Simulation summary

We ran SCAN on the indium aluminum oxide InAlO₃ (R3c) and found that its orientationally averaged effective hole mass (harmonic average) is 2.656 m_0. We ran mTASK on ordered MgS₀.₂₅Se₀.₇₅ (Amm2) (+1.2% biaxial strain in the (001) plane) and found that its orientationally averaged effective hole mass (harmonic average) is 0.834 m_0.